Calculated properties

Compound  Case  Theory  Remark  net atomic charge of Hf in the product from Hirshfeld population analysis [e]  Hirshfeld charge of the reaction-site Si atom in the product [e]
the gas-phase reaction HfI4 + SiH3OSiOSiH3 → Hf(SiI(OSiH3)2)I3  second reactant: a molecular model of a twofold Si, which is a silylene; surface modeled: silica  ωB97X-D3(BJ)  the new group bends back onto the metal, which a surface may not allow; the bond is only partly broken in the product  0.29  0.34
gas-phase reaction Hf(N(CH3)2)4 + cyclo[CH2SiH2CH2SiH2] → Hf(CH2SiH2CH2SiH2N(CH3)2)(N(CH3)2)3  second reactant: a molecular model of a carbosilane ring of two Si; surface modeled: a low-k organosilicate  ωB97X-D3(BJ)  the new group bends back onto the metal, which a surface may not allow  0.65  0.37